amorphous In-Ga-Zn oxide (In:Ga:Zn = 2:3:1), H atom (neighbours Ga at 1.62 Å (which has 3 O), In at 2.42 Å (5 O); nearest O at 2.85 and 2.86 Å) at an O vacancy holding one H (charge +1; as H on metal; the missing O was bonded to 2 In and 2 Ga; nearest metals Ga at 1.9 Å, In at 2.3 Å, Ga at 2.5 Å, In at 2.8 Å and Ga at 3.6 Å)
functional: HSE06 on r2SCAN geometries
remark: such values missed their lab check, which had only other elements; a learned potential made the glass
quadrupole coupling C_Q of ²H: 0.068 MHz
field-gradient asymmetry η: 0.04

non-crystalline Ga-Zn oxide of metal composition Ga:Zn = 1:2, H atom (neighbours Ga at 1.58 Å (which has 3 O), Zn at 1.90 Å (3 O); nearest O at 2.54 and 2.71 Å) at an O vacancy holding one H (charge +1; as H on metal; the missing O was bonded to 1 Ga and 2 Zn; nearest metals Ga at 1.7 Å, Zn at 2.0 Å, Zn at 2.1 Å, Ga at 3.0 Å and Zn at 3.4 Å)
functional: HSE06 on r2SCAN geometries
remark: such values missed their lab check, which had only other elements; a learned potential made the glass
quadrupole coupling C_Q of ²H: 0.081 MHz
field-gradient asymmetry η: 0.31